Relaxed structures from a DFT study of Ir on Hf's site at the I2 stacking fault on (0001) in Hf (P63/mmc)

They can include metastable forms and reference structures, such as a clean host or a free molecule. Learned potentials proposed many of the starting structures, and made any amorphous part.

A guest at one site (Hf119Ir), relaxed in r2SCAN:
120
Lattice="9.5955 -5.54 0 0 11.08 0 -1.5993 -0.9233 25.3368" pbc="T T T"
Hf 6.398 -3.693 2.475
Hf 1.594 -0.919 2.48
Hf 4.797 -0.921 2.484
Hf 7.997 -0.926 2.483
Hf 0.001 1.84 2.48
Hf 3.198 1.847 2.475
Hf 6.401 1.848 2.483
Hf 1.601 4.614 2.484
Hf 4.801 4.619 2.483
Hf 8.003 4.621 2.481
Hf 0.001 7.388 2.475
Hf 3.196 7.388 2.483
Hf 4.798 -2.771 4.994
Hf 8.008 -2.775 5.005
Hf 3.187 -0.007 5.006
Hf 6.397 0 5.005
Hf 1.587 2.764 5.006
Hf 4.796 2.769 4.994
Hf 7.995 2.784 5.005
Hf -0.001 5.54 4.994
Hf 3.198 5.54 5.005
Hf 6.408 5.532 5.005
Hf 1.6 8.323 5.005
Hf -0.001 -0.001 5.069
Hf 6.375 -3.68 7.509
Hf 4.785 -0.917 7.537
Hf 7.998 -0.937 7.537
Hf 3.222 1.86 7.509
Hf 6.409 1.856 7.536
Hf 1.598 4.603 7.537
Hf 4.812 4.623 7.536
Hf 0.001 7.361 7.509
Hf 3.187 7.395 7.537
Hf 1.567 -0.905 7.558
Hf 0 1.81 7.558
Hf 8.03 4.636 7.56
Hf 4.766 -2.753 10.077
Hf 7.986 -2.786 10.053
Hf 3.189 0.014 10.054
Hf 6.396 0 10.063
Hf 1.607 2.754 10.054
Hf 4.828 2.787 10.077
Hf 8.013 2.77 10.053
Hf -0.001 5.504 10.077
Hf 3.198 5.54 10.063
Hf 6.406 5.554 10.053
Hf 1.581 8.309 10.053
Ir 0.002 0.001 10.598
Hf 8.021 -4.631 12.593
Hf 3.232 -1.865 12.649
Hf 6.425 -1.859 12.61
Hf 1.578 0.911 12.595
Hf 4.773 0.906 12.611
Hf 7.994 0.954 12.61
Hf 0.001 3.731 12.649
Hf 3.171 3.681 12.611
Hf 6.363 3.674 12.65
Hf 4.824 6.446 12.61
Hf 1.603 6.494 12.61
Hf 0 9.262 12.593
Hf 7.998 4.617 15.15
Hf 6.397 -3.694 15.161
Hf 1.596 -0.922 15.151
Hf 4.805 -0.922 15.175
Hf 7.99 -0.918 15.175
Hf 0 1.843 15.151
Hf 3.197 1.846 15.162
Hf 6.394 1.839 15.175
Hf 1.604 4.622 15.175
Hf 4.789 4.618 15.175
Hf 0 7.387 15.161
Hf 3.199 7.379 15.175
Hf 7.998 -4.617 17.702
Hf 3.197 -1.844 17.711
Hf 6.396 -1.847 17.708
Hf 1.599 0.923 17.702
Hf 4.799 0.925 17.709
Hf 7.998 0.923 17.708
Hf 0.001 3.691 17.711
Hf 3.201 3.694 17.709
Hf 6.401 3.695 17.711
Hf 1.599 6.463 17.708
Hf 4.798 6.465 17.708
Hf 0.001 9.235 17.702
Hf 6.397 -3.694 20.227
Hf 1.598 -0.923 20.226
Hf 4.797 -0.924 20.232
Hf 7.996 -0.925 20.23
Hf 0 1.845 20.226
Hf 3.196 1.845 20.226
Hf 6.396 1.847 20.231
Hf 1.598 4.617 20.232
Hf 4.797 4.616 20.231
Hf 7.997 4.617 20.225
Hf -0.001 7.387 20.227
Hf 3.197 7.387 20.23
Hf 7.997 -4.616 22.761
Hf 3.199 -1.845 22.763
Hf 6.397 -1.847 22.763
Hf 1.6 0.924 22.759
Hf 4.799 0.924 22.762
Hf 7.997 0.923 22.76
Hf 0.001 3.693 22.763
Hf 3.199 3.694 22.762
Hf 6.399 3.694 22.763
Hf 1.599 6.463 22.763
Hf 4.798 6.464 22.76
Hf 0.001 9.233 22.761
Hf 6.397 -3.694 25.286
Hf 1.598 -0.923 25.286
Hf 4.798 -0.924 25.288
Hf 7.995 -0.924 25.283
Hf 0 1.846 25.286
Hf 3.197 1.846 25.283
Hf 6.396 1.847 25.286
Hf 1.599 4.617 25.288
Hf 4.798 4.616 25.286
Hf 7.996 4.616 25.289
Hf -0.001 7.387 25.286
Hf 3.197 7.386 25.283

A guest at one site (Hf119Ir), relaxed in r2SCAN:
120
Lattice="9.5955 -5.54 0 0 11.08 0 -1.5993 -0.9233 25.3368" pbc="T T T"
Hf 3.197 0.039 -0.001
Hf 1.632 2.749 -0.001
Hf 6.395 -3.695 2.463
Hf 1.561 -0.875 2.472
Hf 4.836 -0.879 2.469
Hf 8.031 -0.942 2.461
Hf 0.023 1.79 2.472
Hf 6.367 1.79 2.471
Hf 1.656 4.628 2.469
Hf 4.734 4.619 2.471
Hf 7.96 4.596 2.461
Hf -0.002 7.386 2.463
Hf 3.2 7.426 2.461
Ir 3.23 1.865 2.898
Hf 3.197 0.052 4.932
Hf 1.644 2.743 4.932
Hf 4.799 -2.756 4.972
Hf 8.004 -2.779 4.97
Hf -0.048 -0.028 4.994
Hf 6.442 -0.028 4.994
Hf 4.761 2.749 4.951
Hf 7.984 2.758 4.971
Hf 0.013 5.534 4.972
Hf 6.381 5.535 4.971
Hf 3.197 5.593 4.994
Hf 1.595 8.322 4.97
Hf 6.399 -3.693 7.503
Hf 1.604 -0.922 7.511
Hf 4.794 -0.92 7.512
Hf 8.002 -0.927 7.518
Hf 3.195 1.845 7.494
Hf 6.399 1.847 7.516
Hf 0.003 1.85 7.511
Hf 1.6 4.611 7.512
Hf 4.799 4.618 7.516
Hf 7.988 4.612 7.517
Hf 0.001 7.388 7.503
Hf 3.198 7.393 7.518
Hf 4.797 -2.768 10.058
Hf 7.998 -2.771 10.06
Hf 0 0 10.059
Hf 3.197 -0.006 10.061
Hf 6.396 -0.001 10.062
Hf 1.593 2.772 10.061
Hf 4.803 2.773 10.064
Hf 7.993 2.768 10.06
Hf 0.001 5.538 10.058
Hf 3.197 5.539 10.062
Hf 6.394 5.538 10.06
Hf 1.599 8.312 10.06
Hf 7.997 -4.616 12.632
Hf 3.199 -1.846 12.63
Hf 6.397 -1.847 12.631
Hf 1.6 0.924 12.628
Hf 4.799 0.923 12.63
Hf 7.996 0.924 12.633
Hf 0.001 3.693 12.63
Hf 3.199 3.694 12.63
Hf 6.396 3.693 12.63
Hf 1.599 6.463 12.631
Hf 4.798 6.463 12.633
Hf 0.001 9.234 12.632
Hf 6.396 -3.695 15.181
Hf 1.598 -0.925 15.18
Hf 4.796 -0.924 15.179
Hf 7.996 -0.924 15.18
Hf -0.002 1.847 15.18
Hf 3.198 1.847 15.179
Hf 6.396 1.845 15.181
Hf 1.598 4.616 15.179
Hf 4.796 4.617 15.181
Hf 7.996 4.617 15.179
Hf -0.002 7.387 15.181
Hf 3.198 7.386 15.18
Hf 7.998 -4.616 17.723
Hf 3.198 -1.846 17.722
Hf 6.398 -1.845 17.718
Hf 1.601 0.924 17.723
Hf 4.798 0.925 17.722
Hf 7.998 0.923 17.725
Hf 0 3.693 17.722
Hf 3.2 3.693 17.722
Hf 6.399 3.695 17.719
Hf 1.601 6.463 17.718
Hf 4.798 6.464 17.725
Hf 0.001 9.235 17.723
Hf 6.399 -3.694 20.244
Hf 1.599 -0.915 20.246
Hf 4.798 -0.925 20.24
Hf 7.997 -0.926 20.245
Hf 0.007 1.842 20.246
Hf 3.19 1.842 20.245
Hf 6.394 1.846 20.244
Hf 1.598 4.617 20.24
Hf 4.796 4.615 20.244
Hf 7.995 4.616 20.242
Hf 0 7.388 20.244
Hf 3.197 7.388 20.245
Hf 8.012 -4.605 22.778
Hf 3.182 -1.837 22.777
Hf 6.397 -1.846 22.767
Hf 1.598 0.923 22.849
Hf 4.785 0.934 22.775
Hf 7.998 0.924 22.778
Hf 0 3.674 22.777
Hf 3.201 3.676 22.775
Hf 6.399 3.694 22.768
Hf 1.6 6.463 22.767
Hf 4.8 6.464 22.778
Hf 0.018 9.241 22.778
Hf 3.204 -3.668 25.287
Hf 6.416 -3.712 25.29
Hf 4.821 -0.937 25.267
Hf 3.167 1.828 25.328
Hf 6.377 1.827 25.288
Hf -1.574 4.609 25.287
Hf 1.599 4.643 25.267
Hf 4.771 4.609 25.288
Hf 7.973 4.603 25.27
Hf -0.007 7.412 25.29

A guest at one site (Hf119Ir), relaxed in r2SCAN:
120
Lattice="9.5955 -5.54 0 0 11.08 0 -1.5993 -0.9233 25.3368" pbc="T T T"
Hf 1.549 -0.927 2.436
Hf -0.029 1.805 2.436
Hf 8.065 4.657 2.354
Hf 6.375 -3.677 2.485
Hf 4.782 -0.919 2.472
Hf 7.997 -0.947 2.462
Hf 3.213 1.855 2.471
Hf 6.402 1.854 2.456
Hf 1.595 4.601 2.472
Hf 4.807 4.617 2.456
Hf 0.003 7.36 2.485
Hf 3.178 7.399 2.462
Hf -0.027 -0.016 4.914
Hf 4.789 -2.774 4.991
Hf 7.996 -2.768 4.985
Hf 3.178 -0.007 4.973
Hf 6.395 -0.001 4.973
Hf 1.583 2.756 4.973
Hf 4.783 2.762 4.983
Hf 7.988 2.789 4.96
Hf -0.008 5.534 4.991
Hf 3.197 5.538 4.973
Hf 6.409 5.523 4.96
Hf 1.601 8.308 4.985
Hf 6.395 -3.701 7.519
Hf 1.599 -0.925 7.521
Hf 4.792 -0.921 7.515
Hf 7.989 -0.926 7.523
Hf -0.001 1.847 7.521
Hf 3.191 1.842 7.523
Hf 6.399 1.845 7.514
Hf 1.599 4.611 7.515
Hf 4.797 4.619 7.514
Hf 7.992 4.614 7.506
Hf -0.007 7.389 7.519
Hf 3.192 7.382 7.523
Hf 4.794 -2.773 10.067
Hf 7.99 -2.773 10.068
Hf -0.006 -0.004 10.051
Hf 3.192 -0.004 10.068
Hf 6.39 -0.002 10.067
Hf 1.592 2.766 10.068
Hf 4.792 2.767 10.066
Hf 7.99 2.767 10.066
Hf -0.004 5.538 10.067
Hf 3.193 5.535 10.067
Hf 6.391 5.536 10.066
Hf 1.593 8.307 10.068
Hf 7.99 -4.621 12.635
Hf 3.195 -1.851 12.64
Hf 6.39 -1.849 12.64
Hf 1.594 0.92 12.638
Hf 4.792 0.921 12.64
Hf 7.99 0.92 12.637
Hf -0.006 3.693 12.64
Hf 3.194 3.69 12.64
Hf 6.39 3.689 12.642
Hf 1.594 6.458 12.64
Hf 4.792 6.46 12.637
Hf -0.007 9.23 12.635
Hf 6.391 -3.701 15.188
Hf 1.59 -0.929 15.189
Hf 4.788 -0.924 15.191
Hf 7.992 -0.924 15.188
Hf -0.01 1.842 15.189
Hf 3.193 1.843 15.188
Hf 6.39 1.84 15.19
Hf 1.594 4.609 15.191
Hf 4.789 4.614 15.19
Hf 7.99 4.613 15.197
Hf -0.009 7.385 15.188
Hf 3.196 7.383 15.188
Hf 7.994 -4.621 17.728
Hf 6.389 -1.85 17.723
Hf 3.192 -1.845 17.733
Hf 1.593 0.92 17.724
Hf 4.798 0.922 17.734
Hf 7.988 0.924 17.728
Hf -0.002 3.687 17.733
Hf 3.198 3.694 17.734
Hf 6.394 3.692 17.741
Hf 1.592 6.459 17.723
Hf 4.795 6.456 17.728
Hf -0.005 9.233 17.728
Hf 6.396 -3.691 20.244
Hf 7.988 -0.929 20.239
Hf 3.184 1.838 20.248
Hf 0.001 7.385 20.244
Hf 3.19 7.382 20.239
Hf 1.578 -0.93 20.256
Hf 4.796 -0.924 20.258
Hf -0.016 1.832 20.256
Hf 6.39 1.866 20.267
Hf 1.598 4.615 20.258
Hf 4.81 4.601 20.267
Hf 7.968 4.6 20.316
Hf 7.966 -4.661 22.803
Hf 6.397 -1.872 22.778
Hf 3.182 -1.841 22.769
Hf 1.612 0.931 22.767
Hf 4.804 0.931 22.783
Hf 8 0.897 22.753
Hf -0.003 3.676 22.769
Hf 3.208 3.695 22.783
Hf 1.577 6.476 22.778
Hf 4.777 6.48 22.753
Hf -0.054 9.229 22.803
Hf 6.466 3.733 22.886
Hf 6.373 -3.775 25.284
Hf 1.632 -0.886 25.285
Hf 4.803 -0.95 25.284
Hf 7.991 -0.946 25.283
Ir -0.989 -0.571 25.286
Hf 6.434 1.823 25.283
Hf 0.048 1.856 25.285
Hf 3.218 1.858 25.283
Hf 1.579 4.634 25.284
Hf 4.796 4.66 25.283
Hf -0.083 7.406 25.284
Hf 3.176 7.393 25.283

A guest at one site (Hf119Ir), relaxed in r2SCAN:
120
Lattice="9.5955 -5.54 0 0 11.08 0 -1.5993 -0.9233 25.3368" pbc="T T T"
Hf 6.4 -3.679 2.481
Hf 1.6 -0.91 2.488
Hf 4.8 -0.904 2.489
Hf 7.997 -0.909 2.492
Hf 0.001 1.86 2.479
Hf 3.197 1.862 2.481
Hf 6.405 1.862 2.495
Hf 1.599 4.632 2.493
Hf 4.796 4.636 2.488
Hf 7.996 4.63 2.488
Hf 0 7.408 2.496
Hf 3.192 7.402 2.495
Hf 4.793 -2.752 4.997
Hf 8.002 -2.752 5.012
Hf 3.196 0.015 5.011
Hf 6.394 0.015 5.018
Hf 1.592 2.788 5.013
Hf 4.801 2.787 4.997
Hf 7.996 2.797 5.024
Hf -0.001 5.569 5.02
Hf 3.199 5.555 5.018
Hf 6.397 5.554 5.01
Hf 1.598 8.336 5.024
Hf -0.001 0.028 5.056
Hf 6.374 -3.664 7.512
Hf 4.776 -0.914 7.548
Hf 0 1.846 7.521
Hf 3.222 1.876 7.513
Hf 4.82 4.625 7.547
Hf 8.003 -0.906 7.556
Hf 1.572 -0.835 7.574
Hf 6.394 1.869 7.553
Hf 1.592 4.633 7.556
Hf 8.022 4.707 7.575
Hf 0.001 7.403 7.564
Hf 3.203 7.408 7.552
Ir 0.01 -0.695 9.982
Hf 4.812 -2.787 10.087
Hf 8.004 -2.803 10.066
Hf 3.193 -0.017 10.069
Hf 6.372 -0.03 10.084
Hf 1.583 2.734 10.069
Hf 7.971 2.725 10.072
Hf 4.778 2.752 10.087
Hf -0.003 5.518 10.11
Hf 3.219 5.507 10.084
Hf 6.393 5.524 10.066
Hf 1.623 8.259 10.074
Hf 8.015 -4.613 12.623
Hf 6.429 -1.868 12.639
Hf 1.582 0.929 12.624
Hf 4.753 0.886 12.621
Hf 7.99 0.931 12.644
Hf 3.167 3.672 12.64
Hf 4.841 6.426 12.62
Hf 1.605 6.47 12.644
Hf 0 9.271 12.555
Hf 3.239 -1.886 12.659
Hf 0 3.709 12.666
Hf 6.356 3.653 12.659
Hf 1.595 -0.93 15.133
Hf 7.998 4.608 15.132
Hf 6.413 -3.711 15.157
Hf 4.802 -0.929 15.187
Hf 7.997 -0.926 15.19
Hf -0.001 1.834 15.154
Hf 3.179 1.828 15.158
Hf 6.382 1.835 15.192
Hf 1.596 4.614 15.19
Hf 4.791 4.611 15.186
Hf -0.001 7.399 15.163
Hf 3.21 7.374 15.192
Hf 7.998 -4.62 17.715
Hf 3.194 -1.843 17.715
Hf 6.395 -1.848 17.717
Hf 1.598 0.92 17.713
Hf 4.798 0.924 17.715
Hf 7.999 0.925 17.713
Hf 0.001 3.687 17.722
Hf 3.201 3.693 17.717
Hf 6.403 3.697 17.716
Hf 1.597 6.465 17.713
Hf 4.799 6.464 17.715
Hf 0 9.238 17.699
Hf 6.397 -3.691 20.234
Hf 1.597 -0.921 20.232
Hf 4.796 -0.921 20.238
Hf 7.995 -0.92 20.236
Hf -0.001 1.848 20.235
Hf 3.195 1.849 20.233
Hf 6.395 1.85 20.238
Hf 1.598 4.62 20.238
Hf 4.797 4.619 20.238
Hf 7.996 4.619 20.231
Hf -0.001 7.393 20.234
Hf 3.197 7.391 20.237
Hf 7.996 -4.611 22.77
Hf 3.199 -1.839 22.771
Hf 6.399 -1.838 22.77
Hf 1.601 0.931 22.768
Hf 4.798 0.932 22.771
Hf 7.997 0.93 22.769
Hf -0.001 3.702 22.772
Hf 3.198 3.7 22.77
Hf 6.4 3.702 22.769
Hf 1.6 6.472 22.769
Hf 4.797 6.472 22.768
Hf -0.001 9.241 22.768
Hf 7.996 -6.453 25.302
Hf 3.196 -3.684 25.293
Hf 6.395 -3.68 25.292
Hf 1.597 -0.912 25.294
Hf 4.799 -0.912 25.295
Hf 7.995 -0.912 25.296
Hf 0.001 1.859 25.293
Hf 3.199 1.857 25.292
Hf 6.397 1.858 25.294
Hf 1.597 4.629 25.295
Hf 4.799 4.626 25.294
Hf -0.002 7.398 25.293

A guest at one site (Hf119Ir), relaxed in r2SCAN:
120
Lattice="9.5955 -5.54 0 0 11.08 0 -1.5993 -0.9233 25.3368" pbc="T T T"
Hf 6.397 -3.694 2.485
Hf 1.604 -0.927 2.477
Hf 4.784 -0.909 2.488
Hf 7.985 -0.917 2.469
Hf 0.016 1.863 2.499
Hf 3.172 1.861 2.547
Hf 6.378 1.852 2.489
Hf 1.594 4.595 2.499
Hf 4.803 4.615 2.477
Hf 7.989 4.621 2.468
Hf 0.001 7.388 2.485
Hf 3.191 7.391 2.468
Hf 4.791 -2.756 4.988
Hf 7.998 -2.768 4.994
Hf -0.026 -0.021 4.973
Hf 3.17 0.041 5.032
Hf 6.417 -0.014 4.986
Hf 4.745 2.771 5.034
Hf 7.98 2.766 4.988
Hf -0.004 5.536 4.994
Hf 6.379 5.529 5.002
Hf 3.203 5.57 4.973
Hf 1.598 8.327 5.002
Hf 1.662 2.731 5.123
Hf 6.373 -3.707 7.52
Hf 4.839 -0.918 7.515
Hf 8.024 -0.94 7.522
Hf 1.561 -0.839 7.523
Hf -0.04 1.793 7.502
Hf 6.411 1.807 7.515
Hf 4.704 4.606 7.523
Hf 7.961 4.598 7.529
Hf 1.624 4.679 7.501
Hf -0.001 7.413 7.52
Hf 3.196 7.425 7.529
Ir 3.764 1.517 7.616
Hf 1.676 2.725 9.879
Hf 8.012 -2.793 10.046
Hf 3.201 -0.011 10.018
Hf 4.807 2.771 10.018
Hf 0.026 5.535 10.046
Hf 4.804 -2.75 10.07
Hf -0.035 -0.016 10.071
Hf 6.429 -0.021 10.07
Hf 7.978 2.751 10.069
Hf 6.376 5.53 10.056
Hf 3.192 5.575 10.072
Hf 1.595 8.329 10.056
Hf 7.983 -4.618 12.632
Hf 6.413 -1.853 12.629
Hf 3.199 -1.832 12.606
Hf 1.612 0.933 12.566
Hf 4.797 0.923 12.578
Hf 8.008 0.913 12.63
Hf 0.034 3.673 12.552
Hf 3.196 3.676 12.567
Hf 6.384 3.684 12.607
Hf 1.593 6.473 12.633
Hf 4.802 6.46 12.635
Hf 0.004 9.231 12.634
Hf 0.008 1.849 15.148
Hf 3.203 1.843 15.14
Hf 1.599 4.605 15.148
Hf 6.393 -3.697 15.177
Hf 1.599 -0.916 15.157
Hf 4.804 -0.922 15.16
Hf 8.018 -0.938 15.156
Hf 6.397 1.837 15.161
Hf 4.789 4.609 15.158
Hf 7.991 4.611 15.17
Hf -0.001 7.389 15.177
Hf 3.2 7.391 15.171
Hf 8.002 -4.616 17.704
Hf 3.2 -1.846 17.699
Hf 6.399 -1.844 17.7
Hf 1.6 0.925 17.694
Hf 4.797 0.924 17.697
Hf 7.996 0.92 17.703
Hf 0.003 3.69 17.696
Hf 3.199 3.691 17.695
Hf 6.397 3.692 17.698
Hf 1.6 6.458 17.702
Hf 4.799 6.46 17.707
Hf 0.003 9.233 17.706
Hf 6.397 -3.693 20.228
Hf 1.598 -0.92 20.224
Hf 4.798 -0.925 20.225
Hf 7.995 -0.926 20.226
Hf 0 1.845 20.228
Hf 3.195 1.845 20.222
Hf 6.395 1.846 20.226
Hf 1.598 4.616 20.224
Hf 4.795 4.613 20.227
Hf 7.992 4.616 20.226
Hf -0.001 7.384 20.229
Hf 3.195 7.387 20.228
Hf 7.995 -4.616 22.764
Hf 3.194 -1.845 22.76
Hf 6.397 -1.847 22.76
Hf 1.599 0.924 22.769
Hf 4.794 0.927 22.76
Hf 7.992 0.921 22.762
Hf -0.002 3.694 22.761
Hf 3.196 3.691 22.76
Hf 6.4 3.693 22.761
Hf 1.601 6.461 22.762
Hf 4.797 6.467 22.762
Hf 0 9.237 22.76
Hf 7.996 -6.458 25.286
Hf 3.198 -3.687 25.289
Hf 6.397 -3.698 25.288
Hf 1.597 -0.92 25.286
Hf 4.791 -0.92 25.279
Hf -0.002 1.846 25.299
Hf 3.194 1.843 25.287
Hf 6.389 1.842 25.289
Hf -1.596 4.616 25.288
Hf 1.593 4.612 25.285
Hf 4.79 4.619 25.279
Hf -0.008 7.39 25.28

A guest at one site (Hf119Ir), relaxed in r2SCAN:
120
Lattice="9.5955 -5.54 0 0 11.08 0 -1.5993 -0.9233 25.3368" pbc="T T T"
Hf 3.197 0.078 0.06
Hf 6.422 -3.694 2.474
Hf 1.561 -0.896 2.474
Hf 4.838 -0.897 2.473
Hf 8.016 -0.932 2.473
Hf 0.055 1.792 2.474
Hf 6.343 1.791 2.475
Ir 3.197 2.552 2.479
Hf 7.978 4.608 2.473
Hf 1.617 4.671 2.473
Hf 4.78 4.67 2.473
Hf -0.023 7.386 2.474
Hf 3.2 7.416 2.472
Hf 3.199 0.084 4.871
Hf 4.792 -2.758 4.974
Hf 8.015 -2.776 4.979
Hf -0.026 -0.008 5.002
Hf 6.42 -0.009 5.002
Hf 1.622 2.731 4.953
Hf 4.773 2.731 4.952
Hf 7.976 2.763 4.979
Hf 0.01 5.533 4.99
Hf 6.384 5.532 4.989
Hf 3.197 5.562 4.99
Hf 1.603 8.321 4.974
Hf 3.198 1.82 7.445
Hf 6.398 -3.688 7.508
Hf 1.621 -0.912 7.495
Hf 4.777 -0.913 7.497
Hf 7.998 -0.926 7.523
Hf -0.002 1.855 7.518
Hf 6.401 1.855 7.518
Hf 1.604 4.604 7.508
Hf 4.794 4.605 7.508
Hf 7.995 4.614 7.523
Hf 0 7.393 7.508
Hf 3.199 7.375 7.516
Hf 3.198 0 10.046
Hf 4.799 -2.767 10.057
Hf 7.993 -2.771 10.066
Hf 0 -0.004 10.06
Hf 6.396 -0.004 10.061
Hf 1.597 2.772 10.066
Hf 4.799 2.772 10.065
Hf 7.998 2.769 10.067
Hf 0.001 5.541 10.057
Hf 3.198 5.543 10.066
Hf 6.394 5.541 10.057
Hf 1.597 8.313 10.057
Hf 7.999 -4.617 12.632
Hf 3.198 -1.843 12.629
Hf 6.396 -1.845 12.632
Hf 1.6 0.923 12.627
Hf 4.798 0.925 12.627
Hf 7.994 0.923 12.633
Hf 0.004 3.694 12.631
Hf 3.199 3.696 12.63
Hf 6.393 3.694 12.63
Hf 1.598 6.465 12.629
Hf 4.799 6.465 12.631
Hf 0.003 9.235 12.633
Hf 6.397 -3.694 15.183
Hf 1.599 -0.924 15.183
Hf 4.796 -0.925 15.179
Hf 7.994 -0.925 15.183
Hf 0.001 1.845 15.179
Hf 3.197 1.846 15.177
Hf 6.395 1.846 15.181
Hf 1.598 4.619 15.181
Hf 4.797 4.617 15.183
Hf 7.995 4.615 15.181
Hf 0 7.386 15.182
Hf 3.197 7.387 15.18
Hf 7.999 -4.617 17.722
Hf 3.199 -1.848 17.725
Hf 6.397 -1.843 17.723
Hf 1.601 0.924 17.732
Hf 4.797 0.923 17.722
Hf 8 0.923 17.724
Hf 0 3.691 17.723
Hf 3.201 3.692 17.723
Hf 6.399 3.697 17.723
Hf 1.6 6.465 17.722
Hf 4.795 6.463 17.724
Hf 0 9.233 17.725
Hf 6.395 -3.697 20.241
Hf 4.792 -0.925 20.245
Hf 0.002 1.847 20.245
Hf 3.196 1.847 20.245
Hf 6.398 1.843 20.241
Hf 1.598 4.613 20.241
Hf 4.793 4.616 20.25
Hf 8 4.615 20.246
Hf 1.598 -0.923 20.256
Hf 8 -0.924 20.25
Hf -0.002 7.391 20.25
Hf 3.199 7.39 20.251
Hf 7.996 -4.609 22.771
Hf 3.179 -1.836 22.794
Hf 6.398 -1.849 22.767
Hf 1.599 0.898 22.84
Hf 4.8 0.932 22.771
Hf 7.999 0.928 22.785
Hf 0.005 3.677 22.783
Hf 3.196 3.678 22.784
Hf 6.397 3.691 22.767
Hf 1.6 6.454 22.774
Hf 4.798 6.468 22.785
Hf 0.021 9.243 22.794
Hf 3.195 -3.68 25.3
Hf 6.418 -3.702 25.295
Hf 4.822 -0.929 25.27
Hf 0.022 1.803 25.324
Hf 3.175 1.801 25.325
Hf 6.375 1.838 25.296
Hf -1.586 4.609 25.287
Hf 1.598 4.636 25.285
Hf 4.783 4.609 25.287
Hf 7.971 4.61 25.27
Hf 0.003 7.401 25.301

A guest at one site (Hf119Ir), relaxed in r2SCAN:
120
Lattice="9.5955 -5.54 0 0 11.08 0 -1.5993 -0.9233 25.3368" pbc="T T T"
Hf 1.529 -0.881 2.356
Hf 0.025 1.808 2.433
Hf 8.045 4.614 2.433
Hf 6.381 -3.683 2.47
Hf 4.785 -0.92 2.455
Hf 7.997 -0.937 2.47
Hf 3.216 1.865 2.484
Hf 6.414 1.862 2.461
Hf 1.595 4.596 2.461
Hf 4.811 4.624 2.469
Hf -0.007 7.363 2.484
Hf 3.19 7.397 2.455
Hf 0.021 -0.013 4.914
Hf 4.805 -2.776 4.981
Hf 8.006 -2.781 4.972
Hf 3.18 -0.014 4.959
Hf 6.391 0 4.972
Hf 1.593 2.774 4.983
Hf 4.8 2.769 4.989
Hf 7.989 2.771 4.983
Hf 0.001 5.537 4.989
Hf 3.194 5.542 4.971
Hf 6.41 5.535 4.971
Hf 1.601 8.332 4.96
Hf 6.401 -3.694 7.521
Hf 1.6 -0.922 7.505
Hf 4.795 -0.919 7.513
Hf 7.995 -0.927 7.514
Hf -0.002 1.848 7.519
Hf 3.198 1.842 7.517
Hf 6.4 1.845 7.521
Hf 1.604 4.616 7.521
Hf 4.8 4.621 7.514
Hf 7.995 4.618 7.519
Hf 0.004 7.39 7.517
Hf 3.194 7.388 7.513
Hf 4.799 -2.771 10.066
Hf 7.998 -2.771 10.066
Hf 0.001 -0.002 10.053
Hf 3.199 0 10.064
Hf 6.396 -0.003 10.065
Hf 1.599 2.769 10.066
Hf 4.795 2.768 10.066
Hf 7.997 2.77 10.067
Hf -0.001 5.54 10.067
Hf 3.2 5.541 10.065
Hf 6.397 5.538 10.065
Hf 1.599 8.31 10.063
Hf 7.999 -4.62 12.636
Hf 3.201 -1.848 12.637
Hf 6.397 -1.846 12.638
Hf 1.601 0.923 12.635
Hf 4.798 0.922 12.637
Hf 7.997 0.922 12.636
Hf 0.002 3.695 12.639
Hf 3.199 3.694 12.638
Hf 6.398 3.693 12.637
Hf 1.601 6.463 12.637
Hf 4.797 6.465 12.637
Hf 0 9.234 12.639
Hf 6.4 -3.696 15.187
Hf 1.6 -0.924 15.188
Hf 4.796 -0.928 15.189
Hf 7.993 -0.921 15.187
Hf -0.001 1.843 15.187
Hf 3.194 1.847 15.187
Hf 6.398 1.847 15.187
Hf 1.602 4.619 15.189
Hf 4.799 4.614 15.187
Hf 7.995 4.616 15.195
Hf -0.001 7.385 15.188
Hf 3.198 7.386 15.187
Hf 7.995 -4.619 17.728
Hf 6.395 -1.851 17.731
Hf 3.196 -1.844 17.732
Hf 1.599 0.919 17.727
Hf 4.801 0.921 17.722
Hf 8 0.927 17.727
Hf 0.005 3.693 17.723
Hf 3.202 3.697 17.731
Hf 6.398 3.696 17.727
Hf 1.596 6.465 17.732
Hf 4.801 6.462 17.722
Hf 0 9.235 17.739
Hf 7.998 -0.926 20.238
Hf 3.201 1.846 20.238
Hf 6.39 1.849 20.243
Hf -0.006 1.851 20.243
Hf 3.207 7.381 20.246
Hf 6.408 -3.706 20.255
Hf 1.581 -0.936 20.266
Hf 4.793 -0.923 20.256
Hf 1.596 4.619 20.256
Hf 4.813 4.612 20.255
Hf 8.018 4.604 20.313
Hf 0.001 7.408 20.265
Hf 8.023 -4.66 22.803
Hf 6.398 -1.861 22.767
Hf 3.186 -1.843 22.782
Hf 1.618 0.943 22.752
Hf 4.817 0.939 22.776
Hf 7.99 0.899 22.751
Hf -0.003 3.671 22.776
Hf 3.213 3.702 22.767
Hf 6.448 3.692 22.803
Hf 1.59 6.474 22.781
Hf 4.781 6.474 22.766
Hf -0.071 9.274 22.879
Hf 6.342 -3.68 25.283
Hf 1.593 -0.877 25.281
Hf 4.811 -0.902 25.282
Hf 7.995 -0.943 25.282
Hf 0.018 1.77 25.283
Hf 3.214 1.856 25.282
Hf 6.472 1.869 25.283
Hf 1.587 4.594 25.282
Hf 4.76 4.657 25.284
Ir 7.382 4.973 25.286
Hf -0.043 7.367 25.282
Hf 3.173 7.4 25.282
